DFT results

- NaBH3 (space group P-1), neutral H vacancy (site 3 of 3), 60-atom cell, from the pure elements: DFT (PBEsol) defect formation energy 1.9 eV
- ZrSnPtS6 (space group Cm), neutral Sn vacancy, 36-atom cell, from the pure elements: rVV10 defect formation energy 3.4 eV
- TiRh$_2$Ni (space group P4/mmm, no. 123), neutral Ni-on-Ti antisite defect ($\mathrm{Ni_{Ti}}$), relative to the pure elements, supercell of 32 atoms: hybrid DFT (HSE06) (remark: doubtful: it includes the strain energy of another functional's geometry) defect formation energy 0.7 eV
- Zn$_3$Se$_2$Te (space group P3m1, no. 156), neutral O interstitial ($\mathrm{O_{i}}$), relative to the pure elements, supercell of 48 atoms: rev-vdW-DF2 (remark: doubtful: it includes the strain energy of another functional's geometry) defect formation energy -0.5 eV